Simulation summary

formula  space group  measured  method  result
Rb2PtH4  P42/mnm  -  DFT-r2SCAN  crystal density 4.24 g/cc; energy relative to competing phases -39 meV atom⁻¹; cohesive energy per atom 2.84 eV/atom
Cu24As7PoS31Br  Cm  -  r2SCANh  crystal density 4.67 g/cc
TbAlSi2  P-3m1  -  DFT-r2SCAN  crystal density 5.11 g/cc; energy relative to competing phases 14 meV atom⁻¹; D(E_F) 0.25 per eV per atom
AlB2-type calcium diboride  -  -  r2SCAN+rVV10  crystal density 2.82 g/cc; energy relative to competing phases 168 meV atom⁻¹; cohesive energy per atom 5.16 eV/atom; D(E_F) 0.29 per eV per atom
antiperovskite Mg3SbN  -  -  DFT-r2SCAN  crystal density 4.25 g/cc; energy relative to competing phases -35 meV atom⁻¹; cohesive energy per atom 3.25 eV/atom
Ag2FeCrSe4  R3m  -  DFT-r2SCAN  crystal density 6.22 g/cc; energy relative to competing phases 65 meV atom⁻¹; cohesive energy per atom 3.39 eV/atom; D(E_F) 0.10 per eV per atom
AlPS4  P-42c  -  r2SCAN+rVV10  crystal density 2.15 g/cc; energy relative to competing phases -16 meV atom⁻¹; cohesive energy per atom 3.94 eV/atom
Sc6Ta2C7  P4332  -  DFT-r2SCAN  crystal density 6.03 g/cc; energy relative to competing phases 43 meV atom⁻¹; cohesive energy per atom 6.92 eV/atom; D(E_F) 0.10 per eV per atom
PdPt2Au2  C2/m  -  DFT-r2SCAN  crystal density 18.40 g/cc; energy relative to competing phases 41 meV atom⁻¹; cohesive energy per atom 4.46 eV/atom; D(E_F) 0.94 per eV per atom
Ni3Cu  I4/mmm  -  DFT-r2SCAN  crystal density 9.31 g/cc; energy relative to competing phases 41 meV atom⁻¹; cohesive energy per atom 4.41 eV/atom; D(E_F) 0.83 per eV per atom
thorium(IV) nitride  I-43d  Th3N4 (hexagonal, R-3m): density = 10400 kg/m³, or 10.4 g/cm³  DFT-r2SCAN  crystal density 11.20 g/cc; cohesive energy per atom 7.02 eV/atom
Sr2LaAl2O7  I4/mmm  -  DFT-r2SCAN  crystal density 5.54 g/cc; energy relative to competing phases 33 meV atom⁻¹; cohesive energy per atom 6.09 eV/atom; D(E_F) 0.45 per eV per atom